Simulation summary

We ran PBE+U on lithium iron fluoride (LiFeF4) in I41/amd (remark: not the ground state) and found that its net magnetic moment μ is 0.8 μ_B/atom.
When NiAl (Pm-3m) is measured, a = 2.887 Å (298 K) and the density is 5.86 g/cm³. We ran DFT (PBE) on B2 NiAl in Pm-3m and found that its length of lattice vector a is 2.894 Å, its calculated density is 5.870 g/cm3 and its nearest-neighbor distance averaged over all atoms is 2.506 Å.
We ran PET-MAD-S 1.6 (machine-learned potential) on a 2D sheet of ScNbSe2Te2 and found that its formation enthalpy is -1.0 eV per atom.
Experimentally, unstrained GaSb (ZnS type, F-43m) has a band gap of 0.7 eV (298 K). We ran DFT (LDA) on gallium antimonide (GaSb) (constrained to the InSb lattice) and found that its theoretical bandgap is 0.0 eV.
We ran GFN1-xTB (tight binding) on In2PAs in P-4m2 (uniaxially strained by -1% along [001]) (remark: without LO-TO splitting) and found that its maximum zone-center phonon frequency (no LO-TO splitting) is 329 1/cm.
When Pb2SnTiO6 in Pmm2 is calculated with revPBE, the theoretical minimum direct band gap is 1.926 eV.
When BaBiO2Br in I4mm (uniaxially strained by -2% along [110]) is calculated with DFT (PBE), the theoretical minimum direct band gap is 2.293 eV.
When NaY2Zn8In in Pmm2 (-0.8% uniaxial strain along [001]) is calculated with DFT (LDA), the average DOS within approximately ±0.4 eV of the Fermi level is 0.483 states/eV per atom.
When ZrGe3O8 in C222 is calculated with WC (remark: doubtful), the directional harmonic mean hole mass ⟨1/mh*⟩⁻¹ is 2.855 m0.
When a 2D sheet of titanium tin selenide (TiSnSe4) is calculated with WC, the E_vac − EF is 5.8 eV.
When Cd3SeTe2 in Cm (uniaxially strained by +1% along [001]) is calculated with PBE0@PBE, the theoretical bandgap is 1.9 eV.
We ran DFT (PBEsol) on indium gold oxide (InAuO) in Cmme (under biaxial strain of -3% in the (100) plane, other dimensions fixed) and found that its theoretical bandgap is 0.0 eV.